formula  space group  system  theory  result
orthorhombic C2HgN2O2  No. 64  pressurized to 4.5 GPa  HSE06+BSE  binding energy of the lowest direct exciton 1.157 eV; refractive index at 589 nm with excitons 2.037
CsCoBr3  P63/mmc  -  MACE-MPA-0 (machine-learned potential)  bulk modulus 11 GPa